First-principles data

Task: estimate the HSE06 at r2SCAN's lattice result for interstitial O in alpha-Al2O3 [R-3c] (charge -2, C2 symmetry).
Answer: mean O–Al distance over 3 neighbors of the defect O atom in a 80-site cell with one k-point 1.874 angstrom

Task: estimate the PBEsol at r2SCAN's lattice result for the O_As-Si_Al associate in zinc-blende AlAs [F4̄3m] (defect charge +1, point group C3v).
Answer: mean O–Al distance over 3 neighbors of the defect O atom in a 64-site cell with one k-point 1.913 angstrom and mean Si–As distance over 3 neighbors of the defect Si atom in a 64-site cell with one k-point 2.377 angstrom